Formula, Case, Theory, Interatomic distance between the newly bonded Ge and H atoms in the product [Å]
Ge(111) with a single hydrogen atom chemisorbed on each first-layer germanium atom, "etch step (*Ge)GeH2(OH) → *GeH + GeH(OH)(g) (GeH(OH) leaving), 1.25 nm² cell", r²SCAN+rVV10, 1.54